Computed values

tetragonal MgScCo<sub>4</sub>B<sub>4</sub> in P4/mmm, neutral point defect V<sub>Mg</sub>, 40-atom simulation cell, with respect to the elemental phases by hybrid DFT (HSE06) (remark: doubtful: it includes the strain energy of another functional's geometry) → formation energy 2.84 eV
NaRuBi2O6 in R3, neutral Ru-on-Bi antisite (site 1 of 2), 30-atom cell, from the pure elements by DFT (r2SCAN) → formation energy 1.33 eV
V13Pd3 in Amm2, neutral Pd-on-V antisite (site 2 of 7), 32-atom cell, Pd-rich by DFT (r2SCAN) → formation energy -0.62 eV
cubic W<sub>3</sub>Ge in Pm-3n, neutral point defect H<sub>i</sub>, W-rich limit, 32-atom supercell by DFT (r2SCAN) → formation energy 1.36 eV
tetragonal Ti<sub>4</sub>MoRu<sub>3</sub> in P4/mmm, neutral point defect Ru<sub>Ti</sub> (next to 4 Mo and 4 Ru), 32-atom simulation cell, with respect to the elemental phases by PET-OMAD-S (machine-learned potential) → formation energy 0.92 eV
orthorhombic Si<sub>8</sub>C<sub>7</sub>Ge in Amm2, neutral point defect Ge<sub>Si</sub> (site 1 of 4), 32-atom simulation cell, with respect to the elemental phases by DFT (r2SCAN) → formation energy 0.99 eV
trigonal Ba<sub>3</sub>ScNb<sub>2</sub>O<sub>9</sub> in P-3m1, neutral point defect V<sub>Ba</sub> (site 2 of 2), 45-atom simulation cell, with respect to the elemental phases by DFT (PBEsol) → formation energy 3.19 eV
trigonal Ba<sub>6</sub>Pt<sub>2</sub>Au in P-31m, neutral point defect V<sub>Ba</sub>, 27-atom simulation cell, with respect to the elemental phases by r²SCAN+D3(BJ) → formation energy 2.16 eV